## LaO6PRa2 (space group No. 225)
SOGGA results
static dielectric constant κ: 21.0

## BiKO6Y2 (space group No. 146), under an applied pressure of 8 GPa
r2SCAN results
static dielectric constant κ: 10.5

## Ag2Cl6PbSr (space group No. 148)
r2SCAN results
static dielectric constant κ: 11.4

## GeLu2MgO6 (space group No. 146), using the MgIn2GeO6 cell parameters
r2SCAN results
static dielectric constant κ: 12.6

## K2Se3Sn (space group No. 2), -0.5% isotropic strain within the (001) plane
r2SCAN results
static dielectric constant κ: 7.9

## YTl2BiSe4 (space group P2/m)
PBEsol results
remark: doubtful
static dielectric constant κ: 42.1

## strontium carbonate (space group No. 160), -1% strain applied along the [1-100] axis
r2SCAN results
static dielectric constant κ: 7.7
observed: unstrained SrCO3 (strontianite, Pnma): static permittivity 8.85 (at 1 MHz)

## HfTiSnO6 (space group P312), at 3 GPa
PBEsol results
static dielectric constant κ: 31.8

## BaO6Sc2Sn (space group No. 146), using the Sc2PbSnO6 cell parameters
r2SCAN results
static dielectric constant κ: 14.9

## Rb2Na2ZrS3Se (space group P1)
PBEsol results
static dielectric constant κ: 6.2

## AgBiBr2Cl4Fr2 (space group No. 139)
PBEsol results
static dielectric constant κ: 13.4

## CdGa4P4Se (space group No. 160), +1% strain applied along the [0001] axis
r2SCAN results
static dielectric constant κ: 11.6